monoclinic Ge$_{2}$NPO (Cc) ((001) biaxial strain, ε$_{∥}$ = +3.6%, ε$_{⊥}$ = 0) was studied in DFT (PBEsol), where its mean in-plane stress σ$_{∥}$ (positive = tensile) equals 3.975 GPa.